## one Ir atom filling a single Zr vacancy 1.1 Å beneath the Si-terminated (021) facet of ZrSi₂, lattice parameters c < a < b
rev-vdW-DF2 results
perpendicular height of iridium measured from the outermost atoms of the clean surface: -1.54 Å
off-centre displacement of the iridium atom: 0.57 Å
d_min(Ir–Si): 2.40 Å
atoms-in-molecules (AIM) charge of iridium: -1.26 e
largest shift in a host atom's position: 0.66 Å